Crystal; Case; Theory; Remark; Result
the hcp Ru(0001) / ThSi2-type LaSi2(100) junction; listed from the bottom up, matched at 30:3 surface cells, strained by up to 1.5%, each crystal's close-packed rows turned from the last one's by 26°; GGA-PBEsol; "the same calculation in r2SCAN missed its lab check; an idealized interface"; Wad of the Ru/LaSi2 interface with Ru below 3.14 J m-2
post-reaction complex for the gas-phase ligand metathesis Al(CH3)2Cl + SiH2Cl2 → AlH(CH3)Cl + SiHCl2CH3; calculated as a singlet; r²SCAN-D4//ωB97X-D3(BJ); not checked against measurements; enthalpy relative to the separated reactants at 298 K -47.3 kJ/mol